We ran r²SCAN on Fe3Ni6S8 (R-3m, #166) and found that its volume is 15.1 Å³ per atom.
When KBaTiNbO6 (R3m) is calculated with r²SCAN (remark: without LO-TO splitting), the highest zone-center phonon frequency is 839 cm⁻¹.
We ran Boltzmann transport in two models of scattering (r2SCAN's bands fitted to HSE06's, with spin-orbit coupling) on Cu3La2Sb4Sc (I-42d, #122) (temperature: 300, bands: hse06, doping: 20) and found that its two-signed Seebeck coefficient at 300 K is -15 μV/K.
We ran HSE06 on calcium titanium trioxide (CaTiO3) (R-3, #148) (temperature: 300) and found that its lattice thermal conductivity in its best direction at 300 K by the Boltzmann equation in HSE06 is 7.80 W/(m K), its mean lattice thermal conductivity with one isotope of each element at 300 K by the Boltzmann equation in HSE06 is 7.57 W/(m K), its share of the heat-carrying phonons' scattering that is by four-phonon collisions at 300 K by the Boltzmann equation in HSE06 is 4.5 %, its free path beyond which half of the heat is carried at 300 K by the Boltzmann equation in HSE06 is 34.8 nm, its lattice thermal conductivity along a at 300 K by the Boltzmann equation in HSE06 is 7.80 W/(m K) and its lattice thermal conductivity along b at 300 K by the Boltzmann equation in HSE06 is 7.80 W/(m K). When CaTiO3 (Pnma) is measured, the thermal conductivity is 4.7 W/(m K) (298 K).
When In4S3 (C2/m, #12) (temperature: 900, bands: hse06, carriers: holes, doping: 19) is calculated with strained cells' levels (r2SCAN, without spin-orbit coupling), the holes' deformation potential is 1.2 eV.
When HgAsO2 (P21/c) is calculated with r2SCAN+rVV10, the formation energy is -0.94 eV per atom.
We ran r2SCAN+rVV10 on the (010) surface of ZnSnO2 (Pca21) and found that its surface energy is 0.19 J/m².
When Cu2InSeS2 (Cc) is calculated with r²SCAN, the shear modulus is 23 GPa and the Young's modulus is 63 GPa.
When PdIn (Pm-3m) (wavelength: 633, thickness: 10) is calculated with PBEsol, the least plasma energy over polarisations is 7.79 eV, the ratio of the second-greatest to the greatest of the three principal plasma energies is 1, the reflectance at 633 nm is 42 %, the plasmonic quality −ε1/ε2 at 633 nm is 0.20, the lightness L* is 73 and the redness a* is -2.
We ran Boltzmann equation in PET-MAD, on a structure that the potential relaxed and DFT didn't on KMg8Ge2As3 (P-3m1) (temperature: 300) and found that its share of the lattice thermal conductivity that is tunnelling between modes at 300 K by the Boltzmann equation in a learned potential is 6.80 %, its share of the heat-carrying phonons' scattering that is by four-phonon collisions at 300 K by the Boltzmann equation in a learned potential is 8.8 %, its free path beyond which half of the heat is carried at 300 K by the Boltzmann equation in a learned potential is 20.1 nm, its lattice thermal conductivity along a at 300 K by the Boltzmann equation in a learned potential is 3.90 W/(m K), its lattice thermal conductivity along b at 300 K by the Boltzmann equation in a learned potential is 3.90 W/(m K) and its lattice thermal conductivity along c at 300 K by the Boltzmann equation in a learned potential is 1.42 W/(m K).
We ran r²SCAN on the (100) surface of MgCdZn2P4 (P21) and found that its surface energy is 0.73 J/m².
We ran Boltzmann equation in the hybrid HSE06 on Be5H2Se4 (I-4, #82) (temperature: 300, grain: 20) and found that its mean lattice thermal conductivity at 300 K by the Boltzmann equation in HSE06 is 30.18 W/(m K), its lattice thermal conductivity in its worst direction at 300 K by the Boltzmann equation in HSE06 is 29.80 W/(m K), its ratio of the best direction's lattice thermal conductivity to the worst's at 300 K by the Boltzmann equation in HSE06 is 1.02, its mean width of the phonons, as a share of their frequency, at 300 K by the Boltzmann equation in HSE06 is 0.45 %, its share of the lattice thermal conductivity that is tunnelling between modes at 300 K by the Boltzmann equation in HSE06 is 0.25 % and its mean lattice thermal conductivity in HSE06 at 300 K in grains of 20 nm is 4.3 W/(m K).